First-principles data

rMGGAC run on RuPtP (ruthenium platinum phosphide) (space group F-43m, No. 216), (110) face, 11.8 Å thick film finished: E_vac − E_F = 4.75 eV
HSE06 hybrid DFT run on PtSn2 intermetallic (space group P2_1/c, No. 14), (010) face, 13.1 Å thick film finished: E_vac − E_F = 4.18 eV